Simulation summary

Compound & Functional & BDE at 298 K [kJ mol⁻¹] & Reaction Gibbs energy, Δ$_r$G, at T = 298 K and p = 1 bar [kJ mol⁻¹] & Reaction Gibbs energy, Δ$_r$G, at T = 500 K and p = 1 bar [kJ mol⁻¹] & Reaction Gibbs energy, Δ$_r$G, at T = 700 K and p = 1 bar [kJ mol⁻¹] \\
\hline
gas-phase reaction MoCl4(PMe3)2 → MoCl3(PMe3)2 + Cl & ωB97M-V//PBE0-D3(BJ) & 306.9 & 267 & 239 & 212 \\